Calculated properties

Q: What does CCSD(T) embedded in RPA+ give for O migration by the interstitial mechanism in BAs (zinc-blende, charge 0) (remark: In earlier runs, with structures that HSE06 relaxed itself, its barrier was 2.33 eV, so r2SCAN's may not suit this or the later methods; The region's orbitals weren't clearly set apart from the rest in both structures, so the two regions may not be alike; The program warned of embedding_orbital_count_uncertain; this method missed its lab check)?
A: The migration energy for three-dimensional diffusion is 2.35 eV.

Q: What does DFT (r2SCAN) give for C_O-F_i in monoclinic HfO2 (remark: C_O–F_i(+3) can rearrange into a lower defect; C_O–F_i(+1) can rearrange into a lower defect; C_O–F_i can rearrange into a lower defect)?
A: The (+3/+1) defect level above the top of the valence band is 1.98 eV.